Simulation summary

| formula | theory | depth of the first electron [eV] | optical depth of the first electron [eV] | binding energy [eV] |
|---|---|---|---|---|
| 3-fold coordinated VO with a neighboring Nb atom in HfO2 for Δμ(O) = −2 eV | VASP (PBEsol, Makov-Payne) | 1.94 | 2.93 | -0.505 |